DFT results

## a free-standing (100) film of 6 cation layers cut from polar orthorhombic (Pca21) Hf0.5Zr0.5O2, polar axis c, Hf and Zr in alternate planes, with 1 × (3 O replaced by 2 N) on each face per 26 Å² cell
r²SCAN+rVV10 results
remark: not checked against measurements
expansion (+) or contraction (−) of the 2–3 cation layer spacing relative to bulk (numbering starts at the face the polarization points toward): -1.0 %
expansion (+) or contraction (−) of the 3–4 cation layer spacing relative to bulk (numbering starts at the face the polarization points toward): 0.2 %